Compound, Space group, System, Functional, Remark, Result
tetragonal BeMnSe2, P-4m2, -, AK13, -, magnetization M 1.25 Bohr magnetons per atom
tetragonal AsHfP (100) surface, P4/nmm, 10.7 Å slab, r²SCAN+SOC, doubtful: it includes the strain energy of another functional's geometry, surface energy 1.43 J/m^2